Computed values

trigonal ZrSn$_2$S$_6$ in P-31c was studied in EV93, where its electron band mass equals 0.58 m_e.
monoclinic LiSeAsO in Cm was studied in PBEsol, where its electron band mass equals 0.13 m_e.
Within PBEsol, trigonal Na$_2$TeF$_6$ in P-31c is found to have an electron band mass of 1.84 m_e.
hexagonal ordered NaSe$_{0.5}$S$_{0.5}$ in P6$_3$mc (ε$_{biax}$ = -0.8% in the (10-10) plane) was studied in PBEsol, where its electron band mass equals 0.35 m_e.
Within r²SCAN+D3(BJ), triclinic C$_6$H$_{12}$S$_2$ in P-1 (remark: doubtful) is found to have an electron band mass of 4.28 m_e.
Within HSE06+D3(BJ), C2H2N4O12 in P21/c (+2.4% biaxial strain in the (010) plane, other dimensions held) (remark: doubtful) is found to have an electron band mass of 8.18 m_e.
tetragonal NbF$_5$ (niobium(V) fluoride) in P4/n was studied in vdW-DF, where its electron band mass equals 3.77 m_e.
Within rev-vdW-DF2, Mo2VReS8 in Imm2 is found to have an electron band mass of 0.73 m_e.
NaHCl2 in Pnnm (+1.5% uniaxial strain along [010]) was studied in vdW-DF-cx, where its electron band mass equals 0.43 m_e.
Within r²SCAN+D3(BJ), rhombohedral As$_2$SSe$_2$ in R-3m (+2.4% uniaxial deformation along [11-20], cell otherwise fixed) is found to have an electron band mass of 0.15 m_e.
Within rVV10, triclinic C$_4$H$_6$N$_4$O$_3$Te$_2$ in P-1 is found to have an electron band mass of 1.45 m_e.
FeSbSe in P21/c (-2.4% biaxial strain in the (001) plane) was studied in r2SCAN, where its electron band mass equals 3.38 m_e.
scheelite zirconium orthogermanate (+2.25% [100]/[001] shear strain) was studied in vdW-DF (remark: doubtful), where its electron band mass equals 1.02 m_e.
orthorhombic C$_7$BrF$_4$N in Pna2$_1$ (pressure: 2 GPa) was studied in LDA, where its electron band mass equals 2.43 m_e.
Within HSE06, AgBiTe2 in I-42d is found to have an electron band mass of 0.69 m_e.
NaCaAs in F-43m (on the lattice of NaCaP) was studied in PBEsol, where its electron band mass equals 0.60 m_e.